Co$_5$Ir$_2$Ru$_3$ (No. 156) by SevenNet-0 (machine-learned potential) -> bulk modulus 287 GPa
AgAuYMg (No. 216) by DFT (PBEsol) -> bulk modulus 85 GPa
Sr$_2$RbCsCl$_6$ (No. 65) by r2SCAN meta-GGA -> bulk modulus 23 GPa
Cu3Al2GaTe6 (P31m) by r2SCAN meta-GGA -> bulk modulus 52 GPa